DFT results

tetragonal Zn$_2$InGa$_6$ (P4/mmm, No. 123); r²SCAN; N_3d(E$_F$) of Zn in states/(eV·Zn atom) 0.011; N_5s(E$_F$) of In in states/(eV·In atom) 0.12; N_5p(E$_F$) of In in states/(eV·In atom) 0.42; N_4s(E$_F$) of Ga in states/(eV·Ga atom) 0.12; N_4p(E$_F$) of Ga in states/(eV·Ga atom) 0.29
tetragonal Fe$_3$Ni$_4$ (I4/mmm, No. 139); r²SCAN; magnetic polarization J 1.69 T; degree of spin polarisation at the Fermi energy -62 %
monoclinic Sc$_4$AsTe$_2$S (P2/m, No. 10); r²SCAN; average interband ε₂ between 800 and 2500 nm 12
Y12ZrIn3 (P4/mmm); r²SCAN; shear modulus 29.0 GPa; Young's modulus E 72.4 GPa; lateral contraction ratio ν 0.25; D$_{calc}$ 5.31 g cm⁻³; bulk modulus B 48.1 GPa; universal anisotropy factor A$_U$ 0.23